formula & space group & case & method & result \\
\hline
Hf2ON2 & P1 & (1 1 -3) surface & r2SCAN & surface energy 1.5 J/m² \\
Pd4Se & P-421c & (2 0 1) surface & r2SCAN & work function 4.8 eV \\
Bi3CaBa & Pnna & (1 1 0) surface & r²SCAN+rVV10 & surface energy 0.5 J/m² \\
Sr4Al6O12S & I-43m & - & HSE06 & theoretical band gap 4.5 eV \\